DFT results

Crystal; Symmetry; Method; Remark; Calculated Eg (with SOC) [eV]
Zr2Pt2Zn3; C2/m; DFT-r2SCAN; -; 0.00
Sc3Pd2AuIn3; P-62m; DFT-r2SCAN; -; 0.00
Hf2ZrNi2Pd2P4; No. 6; DFT-HSE06; -; 0.00
Sr8CuAu2; C2/m; DFT-r2SCAN; -; 0.00
AgAuSe2; P21/c; DFT-HSE06; -; 0.00
Tl4HoTm3S8; R-3m; DFT-HSE06; 4f levels left out; 1.73
Cu2HfIn; No. 194; DFT-r2SCAN; -; 0.00
RhPdSb; No. 129; DFT-r2SCAN; -; 0.00
CaLaIr4; No. 216; DFT-r2SCAN; -; 0.00
Zr3Pt12Ga; No. 123; DFT-r2SCAN; -; 0.00
Ba8AgAu2; C2/m; DFT-r2SCAN; -; 0.00
MnAg2Au5; No. 139; DFT-r2SCAN; -; 0.00